With RPBE, we obtain for substitutional Zn on the Ni site of the Σ9(221)[11̄0] symmetric tilt grain boundary in CsCl-type NiAl (GB solute coverage = 1.35 atoms nm⁻²) (remark: not checked against measurements; a lower structure may exist) a ΔE_seg, most stable site, referenced to the like site in bulk NiAl (negative for binding) of -0.72 eV.